First-principles data

Formula, Method, Remark, Result
Te₇₁Ge₁₆S₈Sb₅ glass, r²SCAN+rVV10, a learned potential made the glass, mass density (ρ) 5.309 g/cm³; elastic modulus (E) 19.2 GPa; average number of nearest neighbors per atom 2.50; average nearest-neighbor bond length 2.686 Å; energy of formation ΔEf 0.0319 eV atom⁻¹
"SiO₂–Al₂O₃–ZrO₂–B₂O₃ glass (50.9 mol% SiO₂, 13.9 mol% Al₂O₃, 27.9 mol% ZrO₂, 7.3 mol% B₂O₃)", r²SCAN+rVV10, a learned potential made the glass, mass density (ρ) 3.006 g/cm³; elastic modulus (E) 77.6 GPa; average coordination number of the cations 4.38; average nearest-neighbor bond length 1.789 Å; energy of formation ΔEf -3.08 eV atom⁻¹
glassy Ni₆₂Zr₂₁Fe₁₇, DFT-r2SCAN, a learned potential made the glass, mass density (ρ) 8.218 g/cm³; average number of nearest neighbors per atom 12.1; average nearest-neighbor bond length 2.637 Å; energy of formation ΔEf -0.181 eV atom⁻¹
"SrO–SiO₂ glass (57 mol% SrO, 43 mol% SiO₂)", a learned potential, -, mass density (ρ) 3.742 g/cm³; atomic number density ρ0 64.50 atoms/nm³; average coordination number of the cations 5.646
glassy Mo₇₃Ir₂₇, DFT-r2SCAN, a learned potential made the glass, mass density (ρ) 12.91 g/cm³; average number of nearest neighbors per atom 12.6; average nearest-neighbor bond length 2.839 Å; energy of formation ΔEf 0.0930 eV atom⁻¹
amorphous Ge50Te30Se20, r²SCAN+rVV10, a learned potential made the glass, mass density (ρ) 5.279 g/cm³; elastic modulus (E) 30.9 GPa; average number of nearest neighbors per atom 3.01; average nearest-neighbor bond length 2.628 Å; energy of formation ΔEf -0.00734 eV atom⁻¹
amorphous Al65Si35 oxynitride with 48% N, r²SCAN+rVV10, a learned potential made the glass, mass density (ρ) 3.054 g/cm³; elastic modulus (E) 196 GPa; average coordination number of the cations 4.24; average nearest-neighbor bond length 1.806 Å; energy of formation ΔEf -2.16 eV atom⁻¹
"SiO₂–Na₂O–Al₂O₃ glass (68.4 mol% SiO₂, 20.4 mol% Na₂O, 11.2 mol% Al₂O₃)", r²SCAN+rVV10, a learned potential made the glass, mass density (ρ) 2.376 g/cm³; elastic modulus (E) 59.1 GPa; average coordination number of the cations 4.39; average nearest-neighbor bond length 1.945 Å; energy of formation ΔEf -2.89 eV atom⁻¹
"SiO₂–HfO₂–La₂O₃ glass (52.6 mol% SiO₂, 42.1 mol% HfO₂, 5.3 mol% La₂O₃)", r²SCAN+rVV10, a learned potential made the glass, mass density (ρ) 5.402 g/cm³; elastic modulus (E) 89.5 GPa; average coordination number of the cations 5.11; average nearest-neighbor bond length 1.966 Å; energy of formation ΔEf -3.33 eV atom⁻¹
"ZnO-SnO₂ glass (41 mol% SnO₂, balance ZnO)", r²SCAN+rVV10, a learned potential made the glass, mass density (ρ) 6.145 g/cm³; elastic modulus (E) 110 GPa; average coordination number of the cations 4.97; average nearest-neighbor bond length 2.027 Å; energy of formation ΔEf -1.67 eV atom⁻¹
glassy Co₆₀P₂₀Ta₁₁Cr₉, DFT-r2SCAN, a learned potential made the glass, mass density (ρ) 9.309 g/cm³; average number of nearest neighbors per atom 12.0; average nearest-neighbor bond length 2.545 Å; energy of formation ΔEf -0.157 eV atom⁻¹
amorphous Sn67In22Si11 oxide, r²SCAN+rVV10, a learned potential made the glass, mass density (ρ) 6.235 g/cm³; elastic modulus (E) 116 GPa; average coordination number of the cations 5.64; average nearest-neighbor bond length 2.056 Å; energy of formation ΔEf -1.88 eV atom⁻¹
"La₂O₃–ZrO₂–Sc₂O₃ glass (42.1 mol% La₂O₃, 49.6 mol% ZrO₂, 8.3 mol% Sc₂O₃)", r²SCAN+rVV10, a learned potential made the glass, mass density (ρ) 5.737 g/cm³; elastic modulus (E) 98.9 GPa; average coordination number of the cations 6.44; average nearest-neighbor bond length 2.333 Å; energy of formation ΔEf -3.71 eV atom⁻¹
"Al₂O₃–ZrO₂–SiO₂ glass (51.5 mol% Al₂O₃, 28.8 mol% ZrO₂, 19.7 mol% SiO₂)", r²SCAN+rVV10, a learned potential made the glass, mass density (ρ) 3.491 g/cm³; elastic modulus (E) 130 GPa; average coordination number of the cations 4.75; average nearest-neighbor bond length 1.861 Å; energy of formation ΔEf -3.26 eV atom⁻¹
amorphous Sn42In29Zn29 oxide, r²SCAN+rVV10, a learned potential made the glass, mass density (ρ) 6.488 g/cm³; elastic modulus (E) 115 GPa; average coordination number of the cations 5.39; average nearest-neighbor bond length 2.077 Å; energy of formation ΔEf -1.73 eV atom⁻¹
S₇₇Ag₂₃ glass, r²SCAN+rVV10, a learned potential made the glass, mass density (ρ) 3.707 g/cm³; elastic modulus (E) 24.3 GPa; average number of nearest neighbors per atom 3.16; average nearest-neighbor bond length 2.394 Å; energy of formation ΔEf 0.0733 eV atom⁻¹
Te₄₉Ge₂₉Si₂₂ glass, r²SCAN+rVV10, a learned potential made the glass, mass density (ρ) 4.808 g/cm³; elastic modulus (E) 30.1 GPa; average number of nearest neighbors per atom 3.01; average nearest-neighbor bond length 2.570 Å; energy of formation ΔEf 0.0641 eV atom⁻¹
Se₅₀S₃₂Ag₁₈ glass, r²SCAN+rVV10, a learned potential made the glass, mass density (ρ) 4.583 g/cm³; elastic modulus (E) 21.6 GPa; average number of nearest neighbors per atom 2.95; average nearest-neighbor bond length 2.471 Å; energy of formation ΔEf 0.0862 eV atom⁻¹
Al₀.₇Y₀.₂₃Sc₀.₀₇O₀.₆₇N₀.₅₅ glass, r²SCAN+rVV10, a learned potential made the glass, mass density (ρ) 3.720 g/cm³; elastic modulus (E) 165 GPa; average coordination number of the cations 4.68; average nearest-neighbor bond length 2.017 Å; energy of formation ΔEf -2.49 eV atom⁻¹
amorphous Sn51In49 oxide, r²SCAN+rVV10, a learned potential made the glass, mass density (ρ) 6.697 g/cm³; elastic modulus (E) 115 GPa; average coordination number of the cations 5.75; average nearest-neighbor bond length 2.106 Å; energy of formation ΔEf -1.77 eV atom⁻¹
"La₂O₃–ZrO₂–Ta₂O₅ glass (31.5 mol% La₂O₃, 46.2 mol% ZrO₂, 22.3 mol% Ta₂O₅)", r²SCAN+rVV10, a learned potential made the glass, mass density (ρ) 6.742 g/cm³; elastic modulus (E) 105 GPa; average coordination number of the cations 6.67; average nearest-neighbor bond length 2.262 Å; energy of formation ΔEf -3.55 eV atom⁻¹
"SnO₂-Ga₂O₃-In₂O₃ glass (16.2 mol% Ga₂O₃ and 13.6 mol% In₂O₃, balance SnO₂)", r²SCAN+rVV10, a learned potential made the glass, mass density (ρ) 6.403 g/cm³; elastic modulus (E) 125 GPa; average coordination number of the cations 5.62; average nearest-neighbor bond length 2.055 Å; energy of formation ΔEf -1.82 eV atom⁻¹
"SnO₂–SiO₂–HfO₂–In₂O₃ glass (59.8 mol% SnO₂, 22.7 mol% SiO₂, 14.4 mol% HfO₂, 3.1 mol% In₂O₃)", r²SCAN+rVV10, a learned potential made the glass, mass density (ρ) 6.002 g/cm³; elastic modulus (E) 108 GPa; average coordination number of the cations 5.53; average nearest-neighbor bond length 2.011 Å; energy of formation ΔEf -2.26 eV atom⁻¹
"HfO₂–La₂O₃–TiO₂ glass (64.8 mol% HfO₂, 11.7 mol% La₂O₃, 23.5 mol% TiO₂)", r²SCAN+rVV10, a learned potential made the glass, mass density (ρ) 7.622 g/cm³; elastic modulus (E) 113 GPa; average coordination number of the cations 6.40; average nearest-neighbor bond length 2.181 Å; energy of formation ΔEf -3.68 eV atom⁻¹